Simulation summary

TiV3Fe4 (space group P4/mmm) by r2SCAN meta-GGA -> formation energy -0.10 eV per atom
IrSb2O6 (space group P42/mnm) by r2SCAN meta-GGA -> formation energy -1.20 eV per atom
trigonal Cu3NiBa2Si2 (space group #156) by r2SCAN meta-GGA -> formation energy -0.33 eV per atom
tetragonal Ir4Rh3 (space group #139) by r2SCAN meta-GGA -> formation energy -0.02 eV per atom
ScAu8Zn2 (space group C2/m) by r2SCAN meta-GGA -> formation energy -0.34 eV per atom
monoclinic RbSe2Br6 (space group #15) by r²SCAN+rVV10 -> formation energy -0.47 eV per atom
hexagonal Zn3PdHf2 (space group #191) by r2SCAN meta-GGA -> formation energy -0.39 eV per atom
Bi-2234 (Cu4Bi2Ca3Sr2O12) by r2SCAN meta-GGA -> formation energy -1.88 eV per atom